First-principles data

According to r²SCAN, Mg3CdO4 (Cmmm) has a rms displacement along one axis at 298 K (Mg) of 0.071 Å, a rms displacement along one axis at 298 K (Cd) of 0.063 Å and a rms displacement along one axis at 298 K (O) of 0.071 Å. At the r²SCAN level, Tm2Cu(SO4)2(TeO3)2 (P-1) shows a rms displacement along one axis at 298 K (Tm) of 0.077 Å, a rms displacement along one axis at 298 K (Cu) of 0.083 Å, a rms displacement along one axis at 298 K (Te) of 0.077 Å, a rms displacement along one axis at 298 K (S) of 0.079 Å and a rms displacement along one axis at 298 K (O) of 0.102 Å.